Calculated properties

According to HSE, In₂Ga₂P₃As (Cc) has an energy difference ΔE with respect to the Cmm2 ordered configuration of 6.444 meV atom⁻¹.